RhAl [Pm-3m], He migration by the interstitial mechanism, at the highest saddle for diffusion in three dimensions, He next to 2 Al and 2 Rh | r2SCAN (remark: rough, from a coarse k-mesh) | relaxation volume 10.2 Å^3
SiHCl3* → SiHCl2* + Cl* on a NiSi(111) slab (Ni/Si-terminated) with a preadsorbed Cp coverage of 1.9 nm⁻², lateral cell area: 1.54 nm² | r²SCAN+rVV10//rev-vdW-DF2 (remark: the same calculation in rev-vdW-DF2 missed its lab check on clean surfaces' barriers; the surface itself rearranges; the layer rearranges into a higher form than its reference, and a lower one may exist; a lower path, on which other bonds change too, may exist; the clean surface was searched harder than the layer; the saddle is mainly another motion than the bond's breaking; the clean surface's cell may differ in width) | change in apparent activation energy relative to the clean surface, both measured from the gas phase 0.23 eV
reaction of CrO2Cl2 with N2H4 to form CrO2(NH2NH)Cl and HCl in the gas phase | ωB97M-V//ωB97X-D3(BJ) | ratio of the Eckart tunneling-corrected to the uncorrected rate constant for the highest TS at 100 °C 1 | ratio of the Eckart tunneling-corrected to the uncorrected rate constant for the highest TS at 200 °C 1 | ratio of the Eckart tunneling-corrected to the uncorrected rate constant for the highest TS at 300 °C 1 | ratio of the Eckart tunneling-corrected to the uncorrected rate constant for the highest TS at 400 °C 1
zinc blende AlN with Mg on 25% of the cation sites and Sn on 25% of the cation sites, stress-free, one quasi-random Al24Mg12Sn12N48 cell | r²SCAN+rVV10 (remark: not checked against measurements) | energy above the wurtzite phase 28.6 meV per formula unit
adsorbed cyclic CH2CH2CH2CH2CH2CH on the RuAl(110) surface exposing both Al and Ru | RPBE//rev-vdW-DF2 (remark: the same calculation in rev-vdW-DF2 missed its lab check) | formation energy w.r.t. CH4(g) + H2(g) 6.00 eV
bare Cu(111), one impact of a neutral 50 eV Ar atom, incident at 75° from the normal, on a line that passes 1.76 Å from Cu at the top and 1.16 Å from Cu at the top, slab at 0 K, at the moment of the greatest force on the projectile | r2SCAN (remark: not checked against measurements; one trajectory, not a mean) | potential energy U, with U = 0 for the slab at rest and the projectile infinitely far away 3.90 eV
NbSi2 [P6222, no. 180], Hf substitutional on Si, rich limits from the elemental reference phases or the onset of spontaneous vacancy formation, neglecting secondary compound phases | optB86b-vdW on r²SCAN geometries (remark: not checked against measurements) | defect formation energy of dissolved Hf, Nb-rich chemical potentials, bulk Hf reference 0.79 eV | defect formation energy of dissolved Hf, Si-rich chemical potentials, bulk Hf reference 1.59 eV
Pt(111), with a quarter layer of O in fcc hollows (2×2), surface O atom (bonded to H and Pt; 0.9 Å above the adsorbate-free surface's top heavy atom) beside the adsorbed product of the step Pt(MeCp)Me3 → C9H15Pt* + H* (Pt(MeCp)Me3 dissociates at a C-H bond of the ring's methyl), coverage 0.94 per nm² | r²SCAN on r²SCAN+rVV10 geometries (remark: the program warned about the relaxation's electronic state; the product may have lower forms) | O Bader charge (ground state) -1.05 e | Bader charge of O with the core hole (hole charge included) -0.78 e
amorphous GaZnO_x (Ga/Zn = 1/5), 14 O atoms (those within 4 Å of the defect) at an O vacancy holding one H (charge -1; as H on metal; the missing O was bonded to 4 Zn; nearest metals Zn at 1.6 Å, Zn at 1.7 Å, Zn at 1.7 Å, Zn at 2.2 Å and Zn at 3.5 Å) | r2SCAN (remark: not checked against measurements; a learned potential made the glass; metals trap two of the electrons, and in HSE06 such forms are almost never as stable as charge +1; without the cell's charged background, about 0.2 eV higher per unit of positive charge) | average defect-induced change in the initial-state O 1s binding energy of the same atoms -0.13 eV
gas-phase dissociative ionization e⁻ + Mn(EtCp)(OH) → Mn(OH) + EtCp⁺ + 2 e⁻ | B2GP-PLYP-D3(BJ)//ωB97X-D3(BJ) (remark: not checked against measurements; a ground state's spin is unsure) | thermochemical threshold at 0 K 11.04 eV
reaction Rh(acac)(cod)* + O* → Rh(acac)* + cyclo[CH(O)CH2CH2CHCHCH2CH2CH]* on Rh(211), acac: acetylacetonate, cod: 1,5-cyclooctadiene | harmonic transition-state theory on RPBE//rev-vdW-DF2 (remark: the barrier may be far too high, as the path may not begin at the reactant's lowest pose; only an estimate, as no saddle converged) | log10 of the site-normalized forward rate constant in s⁻¹ at unit coverages, 200 °C -8.8 | log10 of the site-normalized forward rate constant in s⁻¹ at unit coverages, 300 °C -4.9 | log10 of the site-normalized forward rate constant in s⁻¹ at unit coverages, 400 °C -2.2 | log₁₀(k_−1/s⁻¹), reverse step, per site with θ = 1 for each reacting adsorbate, T = 300 °C -4.5
amorphous GaZnO_x (Ga/Zn = 1/1), 90 O atoms, defect-free quenched configuration #4 | r2SCAN (remark: not checked against measurements; a learned potential made the glass) | site-to-site standard deviation of the initial-state oxygen 1s core-level shift 0.40 eV | lowest O 1s core-electron binding energy (CEBE) shift from the site average in the initial-state picture -0.87 eV | maximum initial-state O 1s binding-energy shift relative to the mean over these atoms 1.13 eV
alpha-Al2O3, Hf-F pair (Hf(Al)–F(O)), charge +1, spin 1/2, about C1 symmetry, nucleus: Hf with 5 O at 1.99 to 2.12 Å and 1 F at 2.10 Å, part of the defect and with the most spin | DD-PBE0 on HSE06 geometries | N↑ − N↓ in the atom's Voronoi cell 0.544 electrons
low-density a-InGaZnO4 (ρ = 5.53 g/cm³), Zn atom (with a share of the trapped electrons; neighbours O at 1.98 and 1.98 Å; H at 1.94 Å; nearest metal Ga at 2.49 Å; 1.23 Å from the defect) at an O vacancy holding one H (charge -1; as H on metal; the missing O was bonded to 1 Ga and 2 Zn; nearest metals Zn at 1.2 Å, Zn at 1.8 Å, Ga at 1.9 Å, Zn at 3.3 Å and Ga at 3.8 Å) | r²SCAN ΔSCF (remark: not checked against measurements; a learned potential made the glass; it may ionize in a larger cell; metals trap two of the electrons, and in HSE06 such forms are almost never as stable as charge +1; without the cell's charged background, about 0.2 eV higher per unit of positive charge) | XPS chemical shift ΔEb of the Zn 2p level relative to its mean in the defect-free film -0.25 eV
the reaction CH3OH* → CH2OH* + H* on Ir(111) precovered with 9.7 O per nm², 1.03 nm² cell | harmonic transition-state theory on RPBE//rev-vdW-DF2 (remark: the layer rearranges into a higher form than its reference, and a lower one may exist; the barrier may be too high, as the path starts above the reactants' lowest state; the search may have missed a lower arrangement of the layer; the reactant is unbound in this method, so this means little) | log10 of the forward rate coefficient in s⁻¹ at 200 °C -0.1 | log10 of the forward rate coefficient in s⁻¹ at 300 °C 2.2 | log10 of the forward rate coefficient in s⁻¹ at 400 °C 3.8
C dangling bond with three Si neighbors and an added Cl atom near the 4H-SiC(0001)/Al2O3 interface, 1.1 Å deep in 4H-SiC, interface 2, C-face (000-1) 4H-SiC/Al2O3 | r2SCAN (remark: one site in one model; the site was built around H, so may be tight; a lower structure may be missing; the passivant doesn't stay bonded at the defect; the defect moves or rebonds away from this site; its depth differs with its charge; not checked against measurements) | passivation reaction energy referenced to Cl2 molecules, with the Fermi level at midgap of 4H-SiC (negative = exothermic) -0.01 eV | passivation energy E_pass (HCl in, 1/2 H2 out, negative = exothermic) at midgap Fermi level of 4H-SiC 0.95 eV
monoclinic HfO2 [P21/c, no. 14], La-C pair (La(Hf)–C(O)), charge 0, spin 1/2, on the O site with 4 Hf at a mean 2.20 Å, about C1 symmetry, nucleus: Hf with 6 O at 2.02 to 2.21 Å and 1 C at 2.49 Å, 2.49 Å from the atom with the most spin | PBEsol on HSE06 geometries (remark: the isotropic part lacks core polarization) | ¹⁷⁷Hf isotropic hyperfine parameter a_iso 72.6 MHz | dipolar ¹⁷⁷Hf hyperfine coupling constant T (A∥ = a_iso + 2T) 11.4 MHz
4H-SiC [P63mc], vacancy of Si next to interstitial O, on the hexagonal site of Si, net spin 0 μB at charge 0 and 1 μB at charge -1 | r2SCAN (remark: the same atoms are lower as another defect; the spin is unsure; may be a broken-symmetry spin state; other motions may carry the capture; such barriers missed their lab check, and real ones can be far lower) | electron capture barrier from Marcus theory (initial charge state 0) 0.21 eV
H-decorated V_C near the SiO2/polar-face 4H-SiC interface, 3.8 Å deep in 4H-SiC, interface 1, Si-face (0001) 4H-SiC/SiO2 | HISS (remark: one site in one model; shallow levels aren't counted; the passivant doesn't stay bonded at the defect) | favored charge state with the Fermi energy at the 4H-SiC VBM 3 e | thermodynamically stable charge state with the Fermi level at the 4H-SiC CBM -1 e
TiSi [Pnma, no. 62], Al substitutional on Ti | r2SCAN (remark: not checked against measurements) | Al impurity formation energy, referenced to bulk Al and bulk Ti 2.91 eV
beta-Si3N4, H-Si pair (H(i)–Si(N)), N site type: 3 × Si at mean 1.74 Å, spin polarization 1 μB at q = +1 and 0 μB at q = 0 | HSE06 (remark: one charge is never the lowest (negative U); such values missed their lab check) | full width at half maximum of the emission band at 0 K for electron capture at charge +1 0.59 eV
Ni2Al3 [P-3m1, no. 164], Rh substitutional on Ni, rich limits from the elemental reference phases or the onset of spontaneous vacancy formation, neglecting secondary compound phases | RPBE on r²SCAN geometries (remark: not checked against measurements) | defect formation energy of dissolved Rh, Ni-rich chemical potentials, bulk Rh reference -0.51 eV | defect formation energy of dissolved Rh, Al-rich chemical potentials, bulk Rh reference -1.99 eV
polar orthorhombic (Pca21) Hf0.5Zr0.5O2 with Sn on 6.25% of the cation sites, (111) film at +2% biaxial strain, one quasi-random Hf15Zr15Sn2O64 cell, single domain, axis 1 the long one and 3 along the polarization as counted from fluorite | r2SCAN (remark: not checked against measurements) | elastic stiffness C11 198 GPa | elastic stiffness C22 361 GPa | elastic stiffness C33 358 GPa | elastic stiffness C23 103 GPa | elastic stiffness C13 32 GPa | elastic stiffness C12 65 GPa
Ge on Si's site near the interface of pseudomorphic Si0.5Ge0.5 on Si(001), 3.4 Å into the Si from interface 1, at a site bonded to 4 Si, Fermi level at the VBM of Si0.5Ge0.5, against Ge and Si | HISS (remark: one site in one model; not checked against measurements) | formation energy, charge state 0 0.01 eV